DFT results

Crystal & Space group & System & Theory & Remark & Result \\
\hline
CaPtRuSi2 & No. 119 & neutral Ca self-interstitial, cell size N_atoms = 25 & r2SCAN & - & density of states within about 0.4 eV of the Fermi level 0.313 states/eV per atom \\
Fe & - & film, in (0001) orientation,, approx. thickness 8 Å, Ni instead of the outermost Fe & PBEsol & - & work function 5.03 eV \\
CdIn2O4 & No. 141 & Sn dopant on a Cd site, 1/4 substitution & PBEsol & - & substitution energy 0.16 eV \\
Cd7HgS6Se2 & No. 156 & Bi dopant on a Se site (next to 4 Cd), 1/6 substitution & r2SCAN & doubtful: the moment doesn't fit the electron count, so bands are partly filled on this k-mesh & net spin moment of the cell 0.755 μB; largest spin moment on one atom 0.231 μB \\